Compound, Symmetry, System, Functional, Remark, Result
MoSTe, "P-3m1, trigonal", "neutral Te-site vacancy, -0.8% biaxial strain in the (0001) plane of the ordered structure, 24-atom supercell", PBE+D3(BJ), -, average outward relaxation of the first-neighbor shell around the defect -0.057 Å; largest atomic shift in the host crystal 0.085 Å
Al8YTb, "Imm2, orthorhombic", -, r2SCAN meta-GGA, -, cell volume per atom 18.8 Å3/atom
Ca2PdCd, Amm2, "(010) surface, 4.2 Å film", DFT (PBE), -, average nearest-neighbor distance ⟨dNN⟩ 2.844 Å; slab thickness between the outermost nuclei 2.973 Å; smallest interatomic separation 2.776 Å
SrCaF4, P4/mmm, "neutral Sr vacancy, 48-atom cell, from the pure elements", PW91, doubtful: it includes the strain energy of another functional's geometry, defect formation enthalpy ΔHf 13.95 eV